Crystal; Space group; Case; Method; Result
Sr2AuP; Fm-3m; -; LDA; "stiffness matrix element C44 27.50 GPa; Poisson's ratio νH in the Hill approximation 0.256; longitudinal wave speed cL in a polycrystal 3.849 km s⁻¹; polycrystalline transverse sound velocity 2.205 km s⁻¹; ΘD (elastic) 251.4 K"
CsTlCu2Br3Cl; No. 1; -1.2% biaxial strain in the (001) plane; HSE06; calculated minimum vertical band gap 4.002 eV